Task: estimate the PBEsol result for w-AlN with 33.3% Sc on the cation sublattice, ordered as complete columns parallel to c (stress-free Al32Sc16N48 supercell, lowest-barrier unconstrained polarization reversal pathway found in 48 f.u.) (remark: not checked against measurements).
Answer: ferroelectric switching energy barrier 72.3 meV per formula unit